triclinic CsRbAgAuSSe (space group P1, #1) / AM05 (remark: doubtful: it includes the strain energy of another functional's geometry) / excess enthalpy over a mechanical mixture of Amm2 CsRbAg2SSe and Amm2 CsRbAu2SSe: -9.650 meV per atom
triclinic Cs2Rb2AgAu3S2Se2 (space group P1, #1) / HSE06 hybrid DFT (remark: doubtful: the cells may differ in a second way, such as a distortion that only some of them made, so their differences needn't come from the stated change) / excess enthalpy over a mechanical mixture of Amm2 CsRbAg2SSe and Amm2 CsRbAu2SSe: -5.774 meV per atom